HSE06 ΔSCF on r²SCAN+rVV10 geometries run on bare (101) surface of anatase TiO2, surface Ti atom (bonded to 5 O, and to N of the adsorbate; 0.8 Å below the adsorbate-free surface's top heavy atom) beside intact adsorbed NF3, coverage 0.86 per nm² (remark: its lab check passed, but had no case like this; its calibration, in a metal, may not carry over; at best metastable, as a reacted form is lower; less sure for a transition metal in a compound) finished: core-level Ti 2p3/2 binding energy (from the vacuum level of the adsorbate-free surface, calibrated to one measured line) = 463.57 eV
PBEsol ΔSCF on r²SCAN+rVV10 geometries run on clean TiN(100) slab, surface Ti atom (bonded to 5 N, and to Br of the adsorbate; level with the adsorbate-free surface's top heavy atom; one of 4 alike) beside intact adsorbed TiBr4, coverage 0.86 per nm² (remark: its lab check passed, but had no case like this; its calibration, in a metal, may not carry over) finished: core-level Ti 2p3/2 binding energy (from the Fermi level, calibrated to one measured line) = 454.86 eV